formula, space group, system, theory, vacuum work function [eV], measured
VNbN2, Cmc21, "(110) slab, 7.9 Å thick film", DFT-PBEsol, 2.9, -
Ta2NbC3, P-3m1, "(10-10) slab, 10.9 Å thick film", DFT-PBE, 3.9, -
NiAl4, I4/m, "(110) slab, 8.6 Å thick film", DFT-PBE, 4.3, -
VN, P63mc, "(11-20) slab, 4.5 Å thick film", DFT-PBEsol, 3.9, VN (Fm-3m): work function = 3.56 eV
fluorite-type PtGa2, -, "(110) slab, 6.3 Å thick film", DFT-PBEsol, 4.7, -
FeB-type YNi, -, "(001) slab, 10.8 Å thick film", DFT-PBEsol, 3.2, -
HfZrSi2, Pmc21, "(010) slab, 15.9 Å thick film", PW91, 3.9, -
Ni, Fm-3m, "(001) surface, 5.2 Å film", DFT-PBE, 4.9, work function = 5.22 eV ((001) face)
hcp Au, P63/mmc, "(0001) slab, 7.2 Å thick film", DFT-PBEsol, 5.3, Au (Fm-3m): work function = 5.1 eV (approximate value)
PdNiSi2, P21/m, "(001) surface, 11.7 Å film", DFT (LDA), 4.8, -
Ru, Fm-3m, "(111) slab, 6.5 Å thick film", revPBE, 4.9, "Ru (hcp, P63/mmc): work function = 4.52 eV (photoelectric)"
HfTiSi2, -, "(100) film, about 7 Å thick (on the ordered crystal's own axes), with Nb for the outermost Ti", DFT-PBEsol, 4.0, -